DFT results

1. defect chalcopyrite Al2HgTe4: HSE06+D3 formation energy from the elements -0.44 eV atom⁻¹
2. monoclinic Zr3PbSi4O16 [Cm]: r²SCAN+rVV10 formation energy from the elements -3.10 eV atom⁻¹